Simulation summary

When the reaction O-Mn(EtCp)* + NH3 → O-Mn(NH2)* + EtCpH (co-reactant's ligand exchange; following O-H* + Mn(EtCp)2 → O-Mn(EtCp)* + EtCpH; the grafted Mn is bonded to one O and one OH of the surface) on α-cristobalite SiO$_{2}$(101) with single silanols (one OH per surface Si) at 4.9 per nm² (1.63 nm² cell) is calculated with RPBE//r2SCAN+rVV10 (remark: r2SCAN+rVV10 missed its lab check on barriers; a lower path may exist; other bonds change too), the reverse barrier from the adsorbed products is 1.39 eV.